Within LDA+SOC, GeGaAsSe (P3m1) (on the lattice of GeGaAsS) is found to have a calculated bandgap of 0.24 eV.